| Formula | System | Theory | Remark | Summed spin population Σρ(As) [electrons] | Summed spin population Σρ(B) [electrons] | Summed spin population Σρ(O) [electrons] | Summed spin population Σρ(Si) [electrons] |
|---|---|---|---|---|---|---|---|
| low quartz (silicon dioxide) | As–B defect pair (As_{Si}–B_{Si}), -1 charge state, S = 1/2, symmetry close to C1 | PBEsol on HSE06 geometries | this charge is never the stable one | 0.34 | 0.00 | 0.64 | 0.01 |